LDA run on strontium diiodide [Pnma, #62], substitutional S impurity at the I site (3-fold site), 1 in 16 finished: total spin moment per cell = 1 μB, largest local magnetic moment (spin contribution) = 0.784 μB
WC run on zinc blende aluminum monophosphide(110) surface [F-43m, #216], 5.8 Å film finished: electron affinity (EA) = 5.20 eV
r²SCAN+rVV10 run on Ge2Si9Sn [Cm, #8] (remark: doubtful: it includes the strain energy of another functional's geometry) finished: enthalpy of formation = 0.05 eV per atom
PBE run on ordered Hf0.5Zr0.5O2 [Pc, #7], substitutional S impurity at the O site (site 4 of 4), 1 in 16 (remark: doubtful: it includes the strain energy of another functional's geometry) finished: substitution energy = 4.71 eV
MACE-MPA-0+D3(BJ) (machine-learned potential) run on As4In6PSb [Cm, #8] finished: vL (polycrystal) = 3.982 km s⁻¹, polycrystalline transverse sound velocity = 1.998 km s⁻¹, θD^el = 217.1 K
PBEsol run on hafnium(IV) oxide, (100)-oriented film, about 9 Å thick, with Zr for the outermost Hf finished: mean nearest-neighbor separation = 2.053 Å, out-of-plane distance between the outermost atoms = 7.265 Å, distance from a substituted site to the nearest host atom in the film = 2.018 Å
PW91 run on PtSn4(110) surface [Ccce, #68], 8.3 Å film finished: average DOS within approximately ±0.2 eV of the Fermi level = 0.453 states/eV per atom
PBE run on Mg2PtSi(10-10) surface [P6_3/mmc, #194], 11.0 Å film (remark: doubtful) finished: average DOS within approximately ±0.2 eV of the Fermi level = 0.304 states/eV per atom
r²SCAN+rVV10 run on Al6CoNi3Ru2(010) surface [Cmmm, #65], 12.5 Å film finished: vacuum work function = 5.00 eV
r²SCAN+rVV10 run on Cd5S2Se2Te(100) surface [I-4m2, #119], 8.6 Å film finished: ionization potential = 5.66 eV
r²SCAN run on ordered Cd0.5Zn0.5O [R3m, #160], neutral O vacancy (next to 1 Cd and 3 Zn), 28-atom cell finished: average outward displacement of the defect's nearest neighbors = -0.013 Å, maximum host-atom displacement Δr_max = 0.451 Å
PBEsol run on WRh3 [P63/mmc] finished: enthalpy of formation = -0.29 eV per atom
r²SCAN run on GeN8Si3Sn2 [Pm, #6] finished: volume per atom = 12.6 Å^3/atom
r²SCAN run on CdO4SiZn [Imma, #74] finished: enthalpy of formation = -2.03 eV per atom
r²SCAN run on Ag4O4W(001) surface [I4/mmm, #139], 9.7 Å film finished: mean nearest-neighbor separation = 2.111 Å, film thickness t from the outermost nuclear positions = 7.744 Å, shortest interatomic contact = 1.882 Å
PBEsol run on ThMn2Ge2 [I4/mmm], (100) surface, 8.0 Å film finished: vacuum work function = 4.13 eV
PBE run on MoPt4V(100) surface [C2/m, #12], 12.6 Å film finished: average DOS within approximately ±0.2 eV of the Fermi level = 1.058 states/eV per atom
PBEsol run on vanadium(IV) selenide [P-3m1, #164], isolated sheet, 4 layers finished: net magnetic moment μ = 0.10 Bohr magnetons per atom
PBE run on InP2Tl [Cm, #8], substitutional Ge impurity at the P site (next to 1 In and 3 Tl), under -2% of biaxial strain in the (11-20) plane ({110} on the underlying cubic axes), 12.5% Ge finished: a = 7.245 Å, unit-cell parameter b = 4.373 Å, c = 7.243 Å, mean dopant-site bond length (CN = 4) = 2.620 Å, atomic volume change ΔΩ/Ω0 = 1.038 %
LDA run on Hf2MgO5 [Cmcm, #63] (remark: doubtful: it includes the strain energy of another functional's geometry) finished: enthalpy of formation = -3.61 eV per atom
PBE run on zirconium(IV) oxide [Ccce, #68], substitutional F impurity at the O site, under -3.6% of biaxial strain in the (110) plane, 1 in 16 finished: a = 4.939 Å, unit-cell parameter b = 5.219 Å, c = 5.090 Å, mean dopant-site bond length (CN = 10) = 2.420 Å, atomic volume change ΔΩ/Ω0 = 0.849 %
LDA run on diniobium pentoxide(010) surface [Pmmn, #59], 6.4 Å film finished: ionization potential = 6.01 eV [experimental value: Nb2O5 (phase not stated): ionisation energy 7.79 eV]
PBEsol run on aluminium arsenide, (110)-oriented film, about 14 Å thick, with Sb for the outermost As finished: ionization potential = 4.74 eV
HSE06@PBE run on Ge3Si2Sn(100) surface [I-4m2, #119], 4.1 Å film, hydrogen-capped finished: computed smallest direct gap = 2.123 eV